formula; symmetry; case; functional; electron affinity [eV]
orthorhombic H1 Li1 Te1; #26; (110) surface plane, 7.4-Å-thick slab; r²SCAN+D4; 2.23
Al2 Sr1 Te4; -; film, in (100) orientation,, ~12 Å thick, indexed on the ordered crystal's axes; HSEsol; 3.56